First-principles data

With PBE+D3(BJ), we obtain for a two-dimensional crystal of monoclinic BiTaS4 (bismuth tantalum sulfide) (Cm) (1-layer) a ΔH_f of -0.5 eV atom⁻¹. With LDA, we obtain for tetragonal SnO (remark: doubtful: so small a gap may close between the k-points) a calculated electronic band gap of 0.0 eV. When SnO (P4/nmm) is measured, the band gap is 0.7 eV. Calculations on the orthorhombic Ca2Sn (001) surface (9.6 Å slab) with rev-vdW-DF2 yield a work function φ of 3.2 eV. Calculations on Sb substituting for Mg (next to 1 S and 3 Te) in Mg3S2Te (P3m1) (1 in 12) with r2SCAN+rVV10 (remark: doubtful: the moment doesn't fit the electron count, so bands are partly filled on this k-mesh) yield a total magnetization of the cell of 0.656 μ_B and a largest on-site spin moment of 0.194 μ_B. With PET-OMAD-S (machine-learned potential), we obtain for tetragonal Pb2Sn2Se3S (I4/mmm) a Debye temperature from elastic wave velocities of 199.8 K. Calculations on the (110) surface of alpha-Sn (Fd-3m) (9.5 Å film, hydrogen-capped) with r2SCAN yield an electron affinity χ of 3.9 eV. Calculations on hcp Ni (P63/mmc) with PBE yield an average DOS within approximately ±0.2 eV of the Fermi level of 1.881 states/eV per atom, a Fermi velocity averaged over the Fermi surface of 2.257 10⁵ m/s, a degree of spin polarisation around E_F of -82.58 % and a largest on-site spin moment of 0.668 μ_B. When Ni (fcc, Fm-3m) is measured, the ordered moment is 0.6 μB (for Ni, 0 K, neutron diffraction). With vdW-DF-cx, we obtain for monoclinic FeMoSi2 (iron molybdenum silicide) (P21) a magnetic moment per atom of 0.0 μ_B/atom.